DFT results

GeBiSbTe₄ (space group R3m)
functional: LDA
remark: doubtful: the gap is so narrow that the bands may be inverted
hole effective mass mh* harmonically averaged over directions: 0.131 m_0

Al4NP3 (space group R3m)
functional: r²SCAN
hole effective mass mh* harmonically averaged over directions: 0.407 m_0

ordered Na₀.₅Li₀.₅S (space group P6₃/mmc)
functional: RPBE
hole effective mass mh* harmonically averaged over directions: 0.859 m_0

NbCrPbSrO₆ (space group F4̄3m)
functional: PBE
remark: doubtful
hole effective mass mh* harmonically averaged over directions: 2.566 m_0

AlScBN₃ (space group P3m1)
functional: PBEsol
remark: doubtful
hole effective mass mh* harmonically averaged over directions: 1.435 m_0

WZrO₅ (space group Pmm2)
functional: PBE
hole effective mass mh* harmonically averaged over directions: 2.449 m_0

ordered Mg₀.₅Zn₀.₅O (space group Cm)
functional: LDA
hole effective mass mh* harmonically averaged over directions: 0.835 m_0

CsTlTiBr6 (space group P3m1)
functional: PBEsol
hole effective mass mh* harmonically averaged over directions: 1.270 m_0
GH: 3.39 GPa
Young's modulus (Voigt–Reuss–Hill average): 9.12 GPa
single-crystal elastic constant C11: 25.92 GPa
single-crystal elastic constant C12: 12.01 GPa

InTlSeTe (space group Ima2), (010) plane strained biaxially by -1%
functional: PBEsol
remark: doubtful: the gap is so narrow that the bands may be inverted
hole effective mass mh* harmonically averaged over directions: 0.308 m_0

CdHg2Zn5Te8 (space group Pm)
functional: LDA
hole effective mass mh* harmonically averaged over directions: 0.119 m_0

SrCaTi2O6 (space group Fm-3m)
functional: SCAN
remark: doubtful
hole effective mass mh* harmonically averaged over directions: 1.156 m_0

silver phosphate (Ag₃PO₄) (space group C2/c), +2% biaxial strain parallel to (010), zero out-of-plane strain
functional: LDA
hole effective mass mh* harmonically averaged over directions: 1.489 m_0